Computed values

When Sm$_3$Cr$_4$Ge$_2$Si$_2$ (space group Immm) is calculated with DFT (PBE), the volume per atom is 18.9 Å^3/atom. When PtTe (space group R$\bar{3}$m) is calculated with DFT (PBEsol), the D(E) averaged from about 0.2 eV below to about 0.2 eV above E$_F$ is 0.459 states/eV per atom and the mean Fermi speed is 8.239 10⁵ m/s. We ran HSE06@PBE on CaCdCl4 (space group P2/m) and found that its calculated energy band gap is 5.13 eV. We ran r2SCAN meta-GGA on InGa$_3$N$_4$ (space group P3m1) and found that its hole eff. mass (directional harmonic avg.) is 0.469 m₀.